DFT results

crystal & case & functional & remark & ¹¹⁵In nuclear quadrupole coupling constant (C_Q) [MHz] \\
\hline
amorphous In-Ga-Zn oxide (In:Ga:Zn = 2:1:3) & In atom (bonded to 5 O; 3.75 Å from the defect) at an O vacancy with one H 3.6 Å away (charge -1; as H on metal; the missing O was bonded to 1 In, 2 Ga and 1 Zn; the metals nearest to the vacant site are Ga at 1.3 Å, In at 1.7 Å, Zn at 2.7 Å, Ga at 3.1 Å and Zn at 3.3 Å) & HSE06 on r2SCAN geometries & such values missed their lab check, which had only other elements; a learned potential made the glass; metals trap two of the electrons, and in HSE06 such forms are almost never as stable as charge +1 & -177 \\
amorphous phase of In-Ga-Zn-O with 2:3:1 cation stoichiometry & In atom (bonded to 5 O at 2.05 to 2.41 Å), defect-free, melt-quenched sample 4 & r2SCAN with semicore states & such values missed their lab check, which had only other elements; a learned potential made the glass; the sign means little, as η is near 1 & 276 \\
underdense amorphous InGaZnO4 of density 4.75 g/cm³ & In atom (bonded to 5 O; to 6 O without the defect; 1.98 Å from the defect) at an O vacancy (charge +2; the missing O was bonded to 3 In and 1 Ga; nearest metals In at 2.0 Å, In at 2.2 Å, Ga at 2.4 Å, In at 2.8 Å and Zn at 3.6 Å) & LAK on r2SCAN geometries & such values missed their lab check, which had only other elements; a learned potential made the glass; includes a lasting rearrangement of the glass & 368 \\
amorphous In-Ga-O with In:Ga = 2:1 & In atom (bonded to 5 O at 2.08 to 2.27 Å), defect-free, melt-quenched sample 7 & LAK on r2SCAN geometries & such values missed their lab check, which had only other elements; a learned potential made the glass & -143 \\